Relaxed structures from a DFT study of CH3CNCH adsorbed on Co/Si-terminated CoSi2(110)

They can include metastable forms and reference structures, such as a clean host or a free molecule. Learned potentials proposed many of the starting structures, and made any amorphous part.

A slab (C3Co30H4NSi60), relaxed in rev-vdW-DF2 with the first 54 atoms held:
98
Lattice="11.3475 0 0 -3.7825 10.6985 0 0 0 25" pbc="T T F"
Co 0 0 6
Si 6.935 0.446 6
Si 9.456 1.337 6
Co 5.043 1.783 6
Si 0.63 2.229 6
Si 3.152 3.12 6
Co -1.261 3.566 6
Si 5.674 4.012 6
Si 8.195 4.904 6
Co 3.783 5.349 6
Si -0.63 5.795 6
Si 1.891 6.687 6
Co -2.522 7.132 6
Si 4.413 7.578 6
Si 6.935 8.47 6
Co 2.522 8.915 6
Si -1.891 9.361 6
Si 0.63 10.253 6
Si 1.261 0.446 7.891
Co 8.195 0.892 7.891
Si 3.783 1.337 7.891
Si 6.304 2.229 7.891
Co 1.891 2.675 7.891
Si 8.826 3.12 7.891
Si 0 4.012 7.891
Co 6.935 4.458 7.891
Si 2.522 4.904 7.891
Si 5.043 5.795 7.891
Co 0.63 6.241 7.891
Si 7.565 6.687 7.891
Si -1.261 7.578 7.891
Co 5.674 8.024 7.891
Si 1.261 8.47 7.891
Si 3.782 9.361 7.891
Co -0.63 9.807 7.891
Si 6.304 10.253 7.891
Co 0 0 9.783
Si 6.935 0.446 9.783
Si 9.456 1.337 9.783
Co 5.043 1.783 9.783
Si 0.63 2.229 9.783
Si 3.152 3.12 9.783
Co -1.261 3.566 9.783
Si 5.674 4.012 9.783
Si 8.195 4.904 9.783
Co 3.783 5.349 9.783
Si -0.63 5.795 9.783
Si 1.891 6.687 9.783
Co -2.522 7.132 9.783
Si 4.413 7.578 9.783
Si 6.935 8.47 9.783
Co 2.522 8.915 9.783
Si -1.891 9.361 9.783
Si 0.63 10.253 9.783
Si 1.292 0.413 11.64
Co 6.925 4.451 11.595
Co 0.633 6.236 11.599
Co 5.678 8.002 11.625
Co -0.618 9.777 11.643
Si 6.301 10.208 11.638
Si 3.766 1.323 11.665
Si 6.289 2.242 11.687
Co 1.836 2.684 11.736
Si 2.522 4.931 11.688
Si 5.031 5.78 11.697
Si 7.582 6.678 11.691
Si -1.275 7.552 11.691
Si 1.29 8.453 11.698
Si 3.794 9.355 11.676
Co 8.246 0.934 11.758
Si 8.85 3.179 11.76
Si -0.064 4.04 11.751
Si 6.846 0.391 13.436
Si 3.238 3.172 13.446
Co 5.013 1.772 13.534
Si 4.464 7.611 13.526
Si 6.964 8.434 13.543
Si -1.928 9.306 13.515
Si 0.622 10.239 13.525
Co 7.563 10.661 13.456
Si 9.532 1.359 13.619
Si 0.583 2.164 13.551
Si 5.688 4.042 13.57
Si 7.976 4.932 13.566
Co 3.777 5.383 13.561
Si -0.499 5.954 13.563
Si 1.84 6.66 13.581
Co 8.845 7.053 13.593
Co 2.542 8.888 13.565
Co 9.978 3.824 13.764
C 0.161 3.26 15.015
C 9.294 2.418 15.198
H 7.152 2.242 15.536
H 0.875 3.965 15.457
N -1.01 3.135 15.703
C 8.088 2.372 16.095
H 8.027 3.288 16.701
H 8.187 1.51 16.777

A slab (C3Co30H4NSi60), relaxed in rev-vdW-DF2 with the first 54 atoms held:
98
Lattice="11.3475 0 0 -3.7825 10.6985 0 0 0 25" pbc="T T F"
Co 0 0 6
Si 6.935 0.446 6
Si 9.456 1.337 6
Co 5.043 1.783 6
Si 0.63 2.229 6
Si 3.152 3.12 6
Co -1.261 3.566 6
Si 5.674 4.012 6
Si 8.195 4.904 6
Co 3.783 5.349 6
Si -0.63 5.795 6
Si 1.891 6.687 6
Co -2.522 7.132 6
Si 4.413 7.578 6
Si 6.935 8.47 6
Co 2.522 8.915 6
Si -1.891 9.361 6
Si 0.63 10.253 6
Si 1.261 0.446 7.891
Co 8.195 0.892 7.891
Si 3.783 1.337 7.891
Si 6.304 2.229 7.891
Co 1.891 2.675 7.891
Si 8.826 3.12 7.891
Si 0 4.012 7.891
Co 6.935 4.458 7.891
Si 2.522 4.904 7.891
Si 5.043 5.795 7.891
Co 0.63 6.241 7.891
Si 7.565 6.687 7.891
Si -1.261 7.578 7.891
Co 5.674 8.024 7.891
Si 1.261 8.47 7.891
Si 3.782 9.361 7.891
Co -0.63 9.807 7.891
Si 6.304 10.253 7.891
Co 0 0 9.783
Si 6.935 0.446 9.783
Si 9.456 1.337 9.783
Co 5.043 1.783 9.783
Si 0.63 2.229 9.783
Si 3.152 3.12 9.783
Co -1.261 3.566 9.783
Si 5.674 4.012 9.783
Si 8.195 4.904 9.783
Co 3.783 5.349 9.783
Si -0.63 5.795 9.783
Si 1.891 6.687 9.783
Co -2.522 7.132 9.783
Si 4.413 7.578 9.783
Si 6.935 8.47 9.783
Co 2.522 8.915 9.783
Si -1.891 9.361 9.783
Si 0.63 10.253 9.783
Co 1.903 2.706 11.611
Co 0.636 6.215 11.595
Co -0.655 9.827 11.645
Si 1.259 0.482 11.685
Co 8.161 0.842 11.723
Si 3.785 1.35 11.692
Si 6.291 2.235 11.679
Si 8.835 3.11 11.685
Si -0.009 4.002 11.696
Co 6.94 4.444 11.666
Si 2.543 4.931 11.699
Si 5.056 5.79 11.668
Si 7.588 6.666 11.68
Si -1.238 7.587 11.661
Co 5.713 8.025 11.72
Si 1.215 8.458 11.651
Si 3.708 9.338 11.716
Si 6.337 10.249 11.706
Si 9.5 1.398 13.449
Co 5.05 1.798 13.544
Si 3.162 3.163 13.525
Si 5.62 4.041 13.544
Si 8.256 4.924 13.497
Si -0.564 5.792 13.538
Co -2.432 7.117 13.505
Si 4.353 7.68 13.478
Co 0.027 0.127 13.563
Si 0.732 2.308 13.558
Co -1.233 3.567 13.585
Co 3.78 5.439 13.553
Si 1.795 6.678 13.557
Si 7.108 8.489 13.554
Co 2.314 8.86 13.626
Si -1.879 9.391 13.594
Si 0.549 10.304 13.591
Si 6.924 0.456 13.656
N 4.788 9.003 14.672
C 3.584 9.762 14.898
C 6.085 9.194 14.981
H 3.276 9.904 15.945
C 6.492 9.827 16.274
H 7.541 10.152 16.265
H 5.851 10.687 16.524
H 6.378 9.082 17.084

A slab (C3Co30H4NSi60), relaxed in rev-vdW-DF2 with the first 54 atoms held:
98
Lattice="11.3475 0 0 -3.7825 10.6985 0 0 0 25" pbc="T T F"
Co 0 0 6
Si 6.935 0.446 6
Si 9.456 1.337 6
Co 5.043 1.783 6
Si 0.63 2.229 6
Si 3.152 3.12 6
Co -1.261 3.566 6
Si 5.674 4.012 6
Si 8.195 4.904 6
Co 3.783 5.349 6
Si -0.63 5.795 6
Si 1.891 6.687 6
Co -2.522 7.132 6
Si 4.413 7.578 6
Si 6.935 8.47 6
Co 2.522 8.915 6
Si -1.891 9.361 6
Si 0.63 10.253 6
Si 1.261 0.446 7.891
Co 8.195 0.892 7.891
Si 3.783 1.337 7.891
Si 6.304 2.229 7.891
Co 1.891 2.675 7.891
Si 8.826 3.12 7.891
Si 0 4.012 7.891
Co 6.935 4.458 7.891
Si 2.522 4.904 7.891
Si 5.043 5.795 7.891
Co 0.63 6.241 7.891
Si 7.565 6.687 7.891
Si -1.261 7.578 7.891
Co 5.674 8.024 7.891
Si 1.261 8.47 7.891
Si 3.782 9.361 7.891
Co -0.63 9.807 7.891
Si 6.304 10.253 7.891
Co 0 0 9.783
Si 6.935 0.446 9.783
Si 9.456 1.337 9.783
Co 5.043 1.783 9.783
Si 0.63 2.229 9.783
Si 3.152 3.12 9.783
Co -1.261 3.566 9.783
Si 5.674 4.012 9.783
Si 8.195 4.904 9.783
Co 3.783 5.349 9.783
Si -0.63 5.795 9.783
Si 1.891 6.687 9.783
Co -2.522 7.132 9.783
Si 4.413 7.578 9.783
Si 6.935 8.47 9.783
Co 2.522 8.915 9.783
Si -1.891 9.361 9.783
Si 0.63 10.253 9.783
Co 8.19 0.918 11.595
Co 6.923 4.426 11.611
Co 5.699 8.004 11.645
Si 1.238 0.467 11.68
Si 3.77 1.342 11.668
Si 6.282 2.202 11.699
Co 1.885 2.688 11.666
Si 8.835 3.13 11.696
Si -0.009 4.023 11.685
Si 2.535 4.897 11.679
Si 5.041 5.782 11.692
Co 0.665 6.29 11.723
Si 7.567 6.651 11.685
Si -1.293 7.582 11.706
Si 1.335 8.493 11.716
Si 3.829 9.373 11.651
Co -0.67 9.806 11.72
Si 6.281 10.244 11.661
Si -0.673 5.735 13.45
Co 11.258 0.015 13.505
Si 9.39 1.34 13.538
Si 0.569 2.208 13.497
Si 3.206 3.092 13.544
Si 5.664 3.97 13.525
Co 3.776 5.335 13.544
Si 0.69 10.15 13.479
Si 7.031 0.454 13.557
Co 5.046 1.694 13.553
Co 10.059 3.566 13.585
Si 8.093 4.824 13.558
Co 8.8 7.005 13.563
Si 4.495 7.527 13.591
Si 6.922 8.44 13.594
Co 2.729 8.971 13.626
Si -2.064 9.341 13.554
Si 1.902 6.676 13.656
N 0.256 8.828 14.672
C 1.459 8.069 14.898
C -1.042 8.635 14.981
H 1.768 7.927 15.945
H -2.496 7.677 16.267
C -1.448 8.006 16.276
H -0.805 7.148 16.529
H -1.337 8.755 17.083

A slab (C3Co30H4NSi60), relaxed in rev-vdW-DF2 with the first 54 atoms held:
98
Lattice="11.3475 0 0 -3.7825 10.6985 0 0 0 25" pbc="T T F"
Co 0 0 6
Si 6.935 0.446 6
Si 9.456 1.337 6
Co 5.043 1.783 6
Si 0.63 2.229 6
Si 3.152 3.12 6
Co -1.261 3.566 6
Si 5.674 4.012 6
Si 8.195 4.904 6
Co 3.783 5.349 6
Si -0.63 5.795 6
Si 1.891 6.687 6
Co -2.522 7.132 6
Si 4.413 7.578 6
Si 6.935 8.47 6
Co 2.522 8.915 6
Si -1.891 9.361 6
Si 0.63 10.253 6
Si 1.261 0.446 7.891
Co 8.195 0.892 7.891
Si 3.783 1.337 7.891
Si 6.304 2.229 7.891
Co 1.891 2.675 7.891
Si 8.826 3.12 7.891
Si 0 4.012 7.891
Co 6.935 4.458 7.891
Si 2.522 4.904 7.891
Si 5.043 5.795 7.891
Co 0.63 6.241 7.891
Si 7.565 6.687 7.891
Si -1.261 7.578 7.891
Co 5.674 8.024 7.891
Si 1.261 8.47 7.891
Si 3.782 9.361 7.891
Co -0.63 9.807 7.891
Si 6.304 10.253 7.891
Co 0 0 9.783
Si 6.935 0.446 9.783
Si 9.456 1.337 9.783
Co 5.043 1.783 9.783
Si 0.63 2.229 9.783
Si 3.152 3.12 9.783
Co -1.261 3.566 9.783
Si 5.674 4.012 9.783
Si 8.195 4.904 9.783
Co 3.783 5.349 9.783
Si -0.63 5.795 9.783
Si 1.891 6.687 9.783
Co -2.522 7.132 9.783
Si 4.413 7.578 9.783
Si 6.935 8.47 9.783
Co 2.522 8.915 9.783
Si -1.891 9.361 9.783
Si 0.63 10.253 9.783
Co 8.215 0.885 11.602
Co 6.914 4.455 11.613
Co 5.671 8.06 11.645
Si 1.251 0.439 11.691
Si 3.849 1.35 11.714
Si 6.338 2.23 11.663
Co 1.949 2.659 11.71
Si 8.833 3.128 11.693
Si 0.007 4.001 11.678
Si 2.533 4.923 11.683
Si 5.037 5.817 11.686
Co 0.636 6.231 11.67
Si 7.524 6.679 11.652
Si -1.274 7.531 11.67
Si 1.26 8.458 11.669
Si 3.755 9.381 11.7
Co -0.665 9.768 11.715
Si 6.333 10.272 11.722
Si 9.401 1.326 13.536
Si 0.602 2.294 13.49
Si 8.132 4.835 13.546
Co 3.785 5.375 13.54
Si -0.701 5.779 13.486
Si 1.927 6.75 13.535
Co 8.735 7.043 13.502
Si 4.382 7.629 13.538
Si -2.042 9.213 13.522
Si 0.556 10.371 13.518
Co 0.013 0.12 13.619
Si 7.035 0.515 13.578
Co 5.218 1.841 13.64
Si 3.17 3.137 13.619
Co 10.082 3.559 13.573
Si 5.7 4.075 13.58
Si 6.886 8.498 13.589
Co 2.455 9.007 13.559
N 3.132 0.444 14.635
C -1.859 10.511 14.847
C 3.616 1.767 14.903
H -2.362 10.6 15.821
C 3.79 2.137 16.357
H 4.133 3.175 16.464
H 4.526 1.472 16.838
H 2.834 2.033 16.902
